## aqueous cleavage of the Si-Si bond of Si(AsH2)(SiH3)(OH)-SiH3 (a cluster model of silicon with arsenic) by HF, associative attack at 1 molar etchant, with 3 more water molecules included explicitly
ωB97M-V/C-PCM//B3LYP-D4 results
remark: this method missed its lab check; the change with temperature is unreliable
log10 of the Eyring rate per bond in s⁻¹ (80 °C, 1 mol/L of etchant): -4.6

## HBr-mediated Ge–O cleavage of Ge(OH)₃-OSiH₃ in water (cluster model for the oxide of SiGe), reactants plus 3 explicit H2O, preformed etchant complex conc. 1 M, associative mechanism
r2SCAN-D4/SMD//B3LYP-D4 results
remark: this method missed its lab check; the change with temperature is unreliable
log10 of the Eyring rate per bond in s⁻¹ (80 °C, 1 mol/L of preassociated etchant): 4.6

## aqueous cleavage of the Si-Si bond of Si(OSiH3)(SiH3)2-SiH3 (a cluster model of silicon under its native oxide) by HF, associative attack at 1 molar etchant, with 3 more water molecules included explicitly
LC-ωPBE-D3(BJ)/SMD//B3LYP-D4 results
remark: this method missed its lab check; the change with temperature is unreliable
log10 of the Eyring rate per bond in s⁻¹ (80 °C, 1 mol/L of etchant): -5.1

## aqueous germanium–germanium bond oxidation in the GeH(GeH₃)F–GeH₃ cluster model of Ge with HO₂⁻ as the oxidant, 3 more waters included explicitly, 1 mol dm⁻³ etchant, oxidation proceeds stepwise
r2SCAN-D4/SMD//B3LYP-D4 results
remark: this method missed its lab check; the change with temperature is unreliable; ωB97M-V's barriers for Ge and SiGe are far above those from measured etch rates
log10 of the Eyring rate per bond in s⁻¹ (80 °C, 1 mol/L of etchant): 7.0